DFT results

Formula	Theory	Electron-phonon coupling λ with 0.05 electrons per atom in r2SCAN	Logarithmic mean energy of the phonons that couple with 0.05 electrons per atom in r2SCAN [meV]	Superconducting temperature by anisotropic theory with 0.05 electrons per atom in r2SCAN [K]	Superconducting temperature with 0.05 electrons per atom in r2SCAN [K]
alpha-stannous sulfide	r2SCAN meta-GGA	0.57	11.3	2.5	2.3